Calculated properties

We ran r2SCAN molecular dynamics on a recoiling Al atom in AlN in P63mc (wurtzite structure, bonded to 4 N, 192-atom cell at 0 K, kicked along [-0.73 1 -0.27 -0.28], 43° from pointing at a bonded neighbour, on a line that passes 1.0 Å from the N atom 3.5 Å ahead) (remark: not checked against measurements; from the kinematics of one head-on collision with a free atom) and found that its E_min of Xe ions to transfer Ed (any surviving defect) is 150 eV and its threshold electron energy for any lasting knock-on damage is 641 keV.
When a recoiling Si atom in SiC in P63mc (4H polytype, on one of the polytype's inequivalent sites, bonded to 4 C, 192-atom cell at 0 K, kicked about 3° off [000-1], 68° from pointing at a bonded neighbour, on a line that passes 0.2 Å from the C atom 3.1 Å ahead) is calculated with r2SCAN molecular dynamics (remark: not checked against measurements; the damage lies in a narrow window, as a stronger kick left none; from the kinematics of one head-on collision with a free atom), the E_min of Xe ions to transfer Ed (any surviving defect) is 70.6 eV and the threshold electron energy for any lasting knock-on damage is 382 keV.
When a recoiling P atom in InP in F-43m (bonded to 4 In, 144-atom cell at 0 K, kicked about 3° off [-1-1-1], 3° from pointing at a bonded neighbour, on a line that passes 0.1 Å from the In atom 2.5 Å ahead) is calculated with r2SCAN molecular dynamics (remark: not checked against measurements; may be off, as a trajectory didn't conserve energy well; from the kinematics of one head-on collision with a free atom), the E_min of Xe ions to transfer Ed (any surviving defect) is 26.5 eV and the threshold electron energy for any lasting knock-on damage is 194 keV.
When a recoiling As atom in InGaAs2 (CuAu-ordered zinc blende structure, bonded to 2 Ga and 2 In, 144-atom cell at 0 K, kicked along [1 -0.47 -0.69], 56° from pointing at a bonded neighbour, on a line that passes 1.2 Å from the In atom 4.8 Å ahead) is calculated with r2SCAN molecular dynamics (remark: not checked against measurements; from the kinematics of one head-on collision with a free atom), the E_min of Xe ions to transfer Ed (any surviving defect) is 13.5 eV and the threshold electron energy for any lasting knock-on damage is 324 keV.